NbVS₂ in P3̄m1, trigonal | GGA-PBE | max. atomic moment 0.79 μ_B | magnetization 0.00 T | spin polarization ratio at the Fermi energy (absolute value) 0.0 % | lowest energy among non-FM spin configurations, referenced to FM -13 meV per magnetic atom
CrCoAs in P6̄2m, hexagonal | GGA-PBE | max. atomic moment 2.59 μ_B | magnetization 0.31 T | spin polarization ratio at the Fermi energy (absolute value) 7 % | lowest energy among non-FM spin configurations, referenced to FM -57 meV per magnetic atom